First-principles data

formula & system & theory & remark & result \\
\hline
hydroxylated m-HfO2(-111) with 2.3 terminal and 2.3 bridging OH per nm² & reaction O-H* + NbF5 → O-NbF4* + HF (first ligand exchange), 1.31 nm² supercell & transition-state theory on r²SCAN+rVV10 & this method missed its lab check on barriers; other bonds change too; the products lie above the transition state & log10 of the rate constant of crossing the barrier in s⁻¹ (from the adsorbed state, 100 °C) -1.1; log10 of the rate constant of crossing the barrier in s⁻¹ (from the adsorbed state, 200 °C) 1.9; log10 of the rate constant of crossing the barrier in s⁻¹ (from the adsorbed state, 300 °C) 3.8; log10 of the rate constant of crossing the barrier in s⁻¹ (from the adsorbed state, 400 °C) 5.1 \\
otherwise bare Si(001)-2×1 with a single-atomic-layer Ge termination & reaction PHC(CH3)3* → PH* + H* + CH2C(CH3)2(g) (β-hydride elimination; the group's β H atom goes to a surface Ge atom that is two bonds from its site) at the two atoms of one dimer (Ge-PHC(CH3)3 and Ge-H), 2.36 nm² surface cell & transition-state theory on rev-vdW-DF2//r²SCAN+rVV10 & not checked against measurements & log10 of the rate constant of crossing the barrier in s⁻¹ (400 °C) -2.1; log10 of the rate constant of crossing the barrier in s⁻¹ (600 °C) 1.4; log10 of the rate constant of crossing the barrier in s⁻¹ (800 °C) 3.6; log10 of the rate constant of crossing the barrier in s⁻¹ (1000 °C) 5.2 \\
F-covered Ge(110) with one adatom bound to each topmost Ge & etch step (*Ge)GeF3 + *Ge-F → *Ge + *Ge + GeF4(g) (GeF4 leaving, with a neighbour's F; once the site has reacted with 2 F2), 1.36 nm² surface cell & transition-state theory on RPBE//r²SCAN+rVV10 & r2SCAN+rVV10 missed its lab check on barriers & log10 of the rate constant of crossing the barrier in s⁻¹ (25 °C) 3.1; log10 of the rate constant of crossing the barrier in s⁻¹ (250 °C) 7.2; log10 of the rate constant of crossing the barrier in s⁻¹ (600 °C) 9.5 \\
zinc-blende ZnS(110), with one H2S for each top Zn, a third of them split into SH and H & reaction S-H* + SiH3(NiPr2) → S-SiH3* + HNiPr2 (first ligand exchange), 1.22 nm² surface cell & transition-state theory on ωB97M-V//r²SCAN+rVV10 & r2SCAN+rVV10 missed its lab check on barriers; a barrierless path may exist; a lower path may exist; the products lie above the transition state; the reference surface relaxed to a lower form & log10 of the rate constant of crossing the barrier in s⁻¹ (from the adsorbed state, 100 °C) 5.1; log10 of the rate constant of crossing the barrier in s⁻¹ (from the adsorbed state, 200 °C) 6.6; log10 of the rate constant of crossing the barrier in s⁻¹ (from the adsorbed state, 300 °C) 7.5; log10 of the rate constant of crossing the barrier in s⁻¹ (from the adsorbed state, 400 °C) 8.2 \\
β-Si3N4(10-10) with a mixed termination of 4.5 NH2 nm⁻² and 4.5 NH nm⁻² & etch step (*N)2Si(OH)2 + H2O(g) + H2O(g) → (*N)Si(OH)3 + *NH + H2O(g) (H2O breaking the Si-N back bond, with a second H2O as the proton's relay; once the site has reacted with 1 H2O), 1.32 nm² surface cell & transition-state theory on RPBE//r²SCAN+rVV10 & r2SCAN+rVV10 missed its lab check on barriers & log10 of the rate constant of crossing the barrier in s⁻¹ (from the adsorbed state, 25 °C) -33.5; log10 of the rate constant of crossing the barrier in s⁻¹ (from the adsorbed state, 250 °C) -14.4; log10 of the rate constant of crossing the barrier in s⁻¹ (from the adsorbed state, 600 °C) -4.3 \\
α-cristobalite SiO2(101) with a single-silanol density of 4.9 nm⁻² & reaction O-Ge(OMe)3* + H2O → O-Ge(OH)(OMe)2* + MeOH (co-reactant's ligand exchange; following O-H* + Ge(OMe)4 → O-Ge(OMe)3* + MeOH; the grafted Ge is bonded to one O of the surface), 1.63 nm² supercell & transition-state theory on HSE06-D3(BJ)//r²SCAN+rVV10 with a CCSD(T) cluster correction & r2SCAN+rVV10 missed its lab check on barriers; a higher saddle may lie on the way; this method's largest rise lies between other states & log10 of the rate constant of crossing the barrier in s⁻¹ (from the adsorbed state, 300 °C) 4.7; log10 of the rate constant of crossing the barrier in s⁻¹ (from the adsorbed state, 400 °C) 5.9 \\
Si(001)-(2×1) with no spectator adsorbates around the reaction site & reaction SbH2* → SbH* + H* (decomposition of an adsorbed fragment; the group's H moves to a surface Si atom that is three or more bonds from its site, and its Sb atom bonds to a surface Si atom that is bonded to its site) at the two atoms of one dimer (Si-SbH2 and Si-H), 2.36 nm² surface cell & transition-state theory on rev-vdW-DF2//r²SCAN+rVV10 & r2SCAN+rVV10 missed its lab check on barriers; a bare dimer is flat rather than buckled in some state; a spin crossing wasn't calculated; its electronic state is in doubt; the forward barrier counts from a state in which a bond has already changed & log10 of the rate constant of crossing the barrier in s⁻¹ (from an intermediate, 400 °C) 8.1; log10 of the rate constant of crossing the barrier in s⁻¹ (from an intermediate, 600 °C) 9.1; log10 of the rate constant of crossing the barrier in s⁻¹ (from an intermediate, 800 °C) 9.7; log10 of the rate constant of crossing the barrier in s⁻¹ (from an intermediate, 1000 °C) 10.2 \\
clean InN(000-1)-(2×2) surface with In adatoms & reaction NH3(g) → NH2* + H* (dissociative adsorption; NH2 goes to the In adatom and H to the N rest atom) at an adatom and the nearest rest atom (bare In and bare N), 1.30 nm² surface cell & transition-state theory on RPBE//r²SCAN+rVV10 & r2SCAN+rVV10 missed its lab check on barriers & log10 of the rate constant of crossing the barrier in s⁻¹ (from the adsorbed state, 400 °C) 12.1; log10 of the rate constant of crossing the barrier in s⁻¹ (from the adsorbed state, 550 °C) 12.2; log10 of the rate constant of crossing the barrier in s⁻¹ (from the adsorbed state, 700 °C) 12.3 \\
a-InGaZnO4 surface with an areal OH density of 6.9 × 10¹⁴ cm⁻² & reaction O-H* + Sn(tBu)(NMe2)3 → O-Sn(tBu)(NMe2)2* + HNMe2 (first ligand exchange), 1.16 nm² supercell & transition-state theory on r²SCAN+rVV10 & this method missed its lab check on barriers; a barrierless path may exist; one patch of a glass that a learned potential made & log10 of the rate constant of crossing the barrier in s⁻¹ (from the adsorbed state, 100 °C) 8.3; log10 of the rate constant of crossing the barrier in s⁻¹ (from the adsorbed state, 200 °C) 9.3; log10 of the rate constant of crossing the barrier in s⁻¹ (from the adsorbed state, 300 °C) 10.0; log10 of the rate constant of crossing the barrier in s⁻¹ (from the adsorbed state, 400 °C) 10.4 \\
bare α-Al2O3(0001) & ligand transfer O* + TiF4 → O-TiF3* + F*, which hands F to a top Al atom (originally bonded to 3 O), 1.37 nm² cell & transition-state theory on HSE06-D3(BJ)//r²SCAN+rVV10 & not checked against measurements; a higher saddle may lie on the way & log10 of the rate constant of crossing the barrier in s⁻¹ (from the adsorbed state, 150 °C) 11.8; log10 of the rate constant of crossing the barrier in s⁻¹ (from the adsorbed state, 250 °C) 12.0; log10 of the rate constant of crossing the barrier in s⁻¹ (from the adsorbed state, 350 °C) 12.2 \\
bare wz-ZnO(10-10) surface & reaction N2H4 → NHNH2* + H* (dissociative adsorption), 1.34 nm² surface cell & transition-state theory on RPBE//r²SCAN+rVV10 & r2SCAN+rVV10 missed its lab check on barriers; a lower path may exist & log10 of the rate constant of crossing the barrier in s⁻¹ (from the adsorbed state, 100 °C) 5.9; log10 of the rate constant of crossing the barrier in s⁻¹ (from the adsorbed state, 200 °C) 7.5; log10 of the rate constant of crossing the barrier in s⁻¹ (from the adsorbed state, 300 °C) 8.5; log10 of the rate constant of crossing the barrier in s⁻¹ (from the adsorbed state, 400 °C) 9.2 \\
otherwise clean GaAs(111)A-2×2 & reaction AsH2C(CH3)3(g) + CH3* → AsHC(CH3)3* + CH4(g) (exchange with a surface group; the molecule's H atom bonds to the surface group's C atom, and the rest of the molecule stays on the surface) at a surface Ga atom, a neighbouring As bears H, 1.66 nm² cell & transition-state theory on HSE06-D3(BJ)//r²SCAN+rVV10 & not checked against measurements & log10 of the rate constant of crossing the barrier in s⁻¹ (from the adsorbed state, 400 °C) 4.3; log10 of the rate constant of crossing the barrier in s⁻¹ (from the adsorbed state, 550 °C) 5.8; log10 of the rate constant of crossing the barrier in s⁻¹ (from the adsorbed state, 700 °C) 6.9 \\
bixbyite-structure Y2O3(111) surface hydroxylated with 3.1 bridge-bonded OH per nm² & reaction O-H* + WF6 → O-WF5* + HF (first ligand exchange), 1.94 nm² surface cell & transition-state theory on HSE06-D3(BJ)//r²SCAN+rVV10 & r2SCAN+rVV10 missed its lab check on barriers; a higher saddle may lie on the way; a more strongly bound state lies off this path; other bonds change too & log10 of the rate constant of crossing the barrier in s⁻¹ (from the adsorbed state, 100 °C) -8.1; log10 of the rate constant of crossing the barrier in s⁻¹ (from the adsorbed state, 200 °C) -3.7; log10 of the rate constant of crossing the barrier in s⁻¹ (from the adsorbed state, 300 °C) -0.9; log10 of the rate constant of crossing the barrier in s⁻¹ (from the adsorbed state, 400 °C) 1.1 \\
β-ZrF4(100) with one added ZrF4 unit & ligand transfer F* + Zn(C2H5)2 → C2H5* + ZnF(C2H5), which hands C2H5 to the added Zr atom (originally bonded to 6 F), 1.54 nm² surface cell & transition-state theory on ωB97M-V//r²SCAN+rVV10 & r2SCAN+rVV10 missed its lab check on barriers; a lower path may exist; the products lie above the transition state & log10 of the rate constant of crossing the barrier in s⁻¹ (from the adsorbed state, 150 °C) 10.5; log10 of the rate constant of crossing the barrier in s⁻¹ (from the adsorbed state, 250 °C) 10.8; log10 of the rate constant of crossing the barrier in s⁻¹ (from the adsorbed state, 350 °C) 11.1 \\
fluorinated bixbyite In2O3(111), with 3.4 F per nm² & ligand transfer F* + HCl → Cl* + HF, which hands Cl to a top In atom (originally bonded to 3 O and 3 F), 1.78 nm² cell & transition-state theory on HSE06-D3(BJ)//r²SCAN+rVV10 & r2SCAN+rVV10 missed its lab check on barriers; a barrierless path may exist; the reagent may bind far more strongly at the surface's O & log10 of the rate constant of crossing the barrier in s⁻¹ (from the adsorbed state, 150 °C) 7.5; log10 of the rate constant of crossing the barrier in s⁻¹ (from the adsorbed state, 250 °C) 8.2; log10 of the rate constant of crossing the barrier in s⁻¹ (from the adsorbed state, 350 °C) 8.7 \\
hydroxylated (010) surface of β-Ga2O3 with terminal and bridging OH densities of 5.8 and 5.8 nm⁻², respectively & reaction O-GaMe2* + H2O2 → O-GaMe(OMe)* + H2O (oxidant's insertion; following O-H* + GaMe3 → O-GaMe2* + CH4; the grafted Ga is bonded to one O and one OH of the surface), 1.37 nm² surface cell & transition-state theory on ωB97M-V//r²SCAN+rVV10 & not checked against measurements & log10 of the rate constant of crossing the barrier in s⁻¹ (from the adsorbed state, 400 °C) 0.3 \\
otherwise H-covered Ge(001)-2×1 & reaction F* + H* → HF(g) (recombinative desorption) at facing atoms of two dimer rows (Ge-F and Sn-H), 2.56 nm² cell & transition-state theory on RPBE//r²SCAN+rVV10 & r2SCAN+rVV10 missed its lab check on barriers; a state with two lone dangling bonds may have a lower, spin-polarized form & log10 of the rate constant of crossing the barrier in s⁻¹ (300 °C) -0.1; log10 of the rate constant of crossing the barrier in s⁻¹ (400 °C) 1.8; log10 of the rate constant of crossing the barrier in s⁻¹ (500 °C) 3.3 \\
monolayer MoS2, with one top S in 16 missing & reaction TiCl4 → TiCl3* + Cl* (dissociative adsorption), 1.40 nm² surface cell & transition-state theory on r²SCAN+rVV10 & this method missed its lab check on barriers; a spin crossing wasn't calculated; the saddle may be that of another motion & log10 of the rate constant of crossing the barrier in s⁻¹ (from the adsorbed state, 300 °C) 3.9; log10 of the rate constant of crossing the barrier in s⁻¹ (from the adsorbed state, 400 °C) 5.0 \\
(10-10) surface of AlN, otherwise clean & reaction OH* + H* → O* + H2(g) (elimination from an adsorbed fragment; the group's H leaves with the other site's H, and its O atom bonds to that site) at two bonded surface atoms (Al-OH and N-H), 1.23 nm² supercell & transition-state theory on rev-vdW-DF2//r²SCAN+rVV10 & not checked against measurements; its electronic state is in doubt & log10 of the rate constant of crossing the barrier in s⁻¹ (1100 °C) -3.0; log10 of the rate constant of crossing the barrier in s⁻¹ (1350 °C) -0.6; log10 of the rate constant of crossing the barrier in s⁻¹ (1600 °C) 1.2 \\
bare TiO2 anatase (101) & reaction SiH2Cl2 → SiH2Cl* + Cl* (dissociative adsorption), 1.16 nm² supercell & transition-state theory on HSE06-D3(BJ)//r²SCAN+rVV10 & r2SCAN+rVV10 missed its lab check on barriers; other bonds change too & log10 of the rate constant of crossing the barrier in s⁻¹ (from the adsorbed state, 100 °C) 8.8; log10 of the rate constant of crossing the barrier in s⁻¹ (from the adsorbed state, 200 °C) 9.6; log10 of the rate constant of crossing the barrier in s⁻¹ (from the adsorbed state, 300 °C) 10.1; log10 of the rate constant of crossing the barrier in s⁻¹ (from the adsorbed state, 400 °C) 10.4 \\
clean β2(2×4) reconstruction of InAs(001) & reaction AsH2C(CH3)3(g) → AsHC(CH3)3* + H* (dissociative adsorption) at the two atoms of one dimer (bare As and bare As), at a top dimer, A_cell = 2.96 nm² & transition-state theory on HSE06-D3(BJ)//r²SCAN+rVV10 & r2SCAN+rVV10 missed its lab check on barriers; the adsorbed state is at another site & log10 of the rate constant of crossing the barrier in s⁻¹ (from the adsorbed state, 400 °C) 1.6; log10 of the rate constant of crossing the barrier in s⁻¹ (from the adsorbed state, 550 °C) 3.7; log10 of the rate constant of crossing the barrier in s⁻¹ (from the adsorbed state, 700 °C) 5.2 \\
clean (111) surface of Al & reaction SiH2Cl2 → SiH2Cl* + Cl* (dissociative adsorption), 1.10 nm² surface cell & transition-state theory on rev-vdW-DF2//r²SCAN+rVV10 & r2SCAN+rVV10 missed its lab check on barriers; a higher saddle may lie on the way; a lower path may exist & log10 of the rate constant of crossing the barrier in s⁻¹ (from the adsorbed state, 300 °C) 2.8; log10 of the rate constant of crossing the barrier in s⁻¹ (from the adsorbed state, 400 °C) 4.3 \\
GaN(10-10) with each topmost Ga capped by one NH2 and each topmost N by one H & etch step *Ga + *NH + HF(g) + H2O(g) → *Ga-F + *NH-H + H2O(g) (HF splitting its H-F bond over Ga and NH, with H2O as the proton's relay), 0.99 nm² surface cell & transition-state theory on HSE06-D3(BJ)//r²SCAN+rVV10 & not checked against measurements; a lower path may exist; the products lie above the transition state & log10 of the rate constant of crossing the barrier in s⁻¹ (from the adsorbed state, 25 °C) -32.9; log10 of the rate constant of crossing the barrier in s⁻¹ (from the adsorbed state, 250 °C) -13.0; log10 of the rate constant of crossing the barrier in s⁻¹ (from the adsorbed state, 600 °C) -2.4 \\
amorphous Si2N2O with 1.7 NH2, 3.4 OH and 3.4 NH per nm² & etch step (*N)(*O)2Si(NH2) + HF(g) + H2O(g) → (*O)2SiF(NH2) + *NH + H2O(g) (HF breaking the Si-N back bond, with H2O as the proton's relay), at the Si that starts bonded to O at 1.63, O at 1.64, N at 1.71 and N at 1.72 Å, whose 1.72 Å bond breaks, 1.18 nm² cell & transition-state theory on HSE06-D3(BJ)//r²SCAN+rVV10 & r2SCAN+rVV10 missed its lab check on barriers; a higher saddle may lie on the way; its edge-sharing tetrahedra may be unusually reactive; one patch of a glass that a learned potential made; one site of one small amorphous model; the surface is metastable, as it has a lower form & log10 of the rate constant of crossing the barrier in s⁻¹ (from the adsorbed state, 25 °C) -10.5; log10 of the rate constant of crossing the barrier in s⁻¹ (from the adsorbed state, 250 °C) -0.8; log10 of the rate constant of crossing the barrier in s⁻¹ (from the adsorbed state, 600 °C) 4.3 \\